According to OFR2, Mn substituting for Mo in Mo3Al2C (P4132) (1 in 12) (remark: doubtful: it includes the strain energy of another functional's geometry) has a substitution energy E_sub of -0.1 eV.
At the GGA-PBEsol level, the (110) face of Ca₂Pd₃ (Cmce) (thickness t = 9.4 Å) shows a vacuum work function of 3.6 eV.
According to LDA, BaSrAgB₂S₆ (Cm) has a mean density of states in a window of roughly ±0.4 eV centred on EF of 0.188 states/eV per atom.
According to GGA-PBEsol, the (010) surface of Sr3Mg2Al4 (C2/m) (9.6 Å film) has an average nearest-neighbour interatomic distance of 2.937 Å, a slab thickness between the outermost nuclei of 7.392 Å and a shortest interatomic contact of 2.629 Å.
At the HSE level, the (100) face of Cd₄ZnSeTe₄ (I-4m2) (thickness t = 6.7 Å) shows an E_vac − E_VBM of 5.7 eV.
At the r²SCAN level, neutral antisite Ga on the Rh sublattice in Mg₂RhGa (P6₃/mmc) (32-atom supercell) shows a mean density of states in a window of roughly ±0.4 eV centred on EF of 0.410 states/eV per atom.
According to r²SCAN+rVV10, Co substituting for Pt in Sr2PtH4 (I4/mmm) (1 in 5) has a total magnetic moment per cell of 1 μ_B.
At the r²SCAN level, V substituting for Fe in L12 FePd3 (Pm-3m) (1 in 8) shows a substitution energy E_sub of -0.5 eV.
At the HSE level, the (100) face of Ta₄In (C2/m) (thickness t = 13.5 Å) shows a mean density of states in a window of roughly ±0.2 eV centred on EF of 0.819 states/eV per atom.
According to RPA@r²SCAN, Ti₂Au₂AlGa₃ (Fmmm) has an E_form of -0.4 eV/atom.
At the BEEF-vdW level, Sb substituting for Zn (site 2 of 5) in 15R-ZnS (R3m) (5% Sb) shows a total magnetic moment per cell of 0.926 μ_B and a largest single-site spin moment (m_max) of 0.227 μ_B.
At the r²SCAN level, Se-site Sb (site 2 of 5) in Cd₄Zn₄S₃Se₅ (P3m1) (1 out of 15) shows an a-axis lattice constant of 4.080 Å, a lattice parameter c of 27.33 Å, a mean dopant-site bond length (CN = 4) of 2.734 Å and an atomic volume change ΔΩ/Ω0 of 0.689 %.
At the GGA-PBEsol level, N substituting for O (site 1 of 2) in La2PbTiO6 (R3) (1 in 24) shows an a-axis lattice constant of 5.898 Å, a lattice parameter c of 14.90 Å, a ⟨dNN⟩ at the dopant site of 2.000 Å and an atomic volume change ΔΩ/Ω0 of -1.548 %.
At the AM05 level, P substituting for S in Mg5SSe4 (Immm) (1 in 7) shows a theoretical largest spacing between adjacent energy levels near the Fermi level of 1.465 eV and a theoretical HOMO-LUMO energy gap ΔEHL of 0.148 eV.
At the LDA level, a neutral Be interstitial in NaLiBe2As2 (P-3m1) (54-atom cell) shows a theoretical largest spacing between adjacent energy levels near the Fermi level of 1.095 eV and a theoretical HOMO-LUMO energy gap ΔEHL of 0.000 eV.
At the r²SCAN level, Ge substituting for Sn in A15 Nb3Sn (Pm-3n) (1 in 8) shows a substitution energy E_sub of -0.4 eV.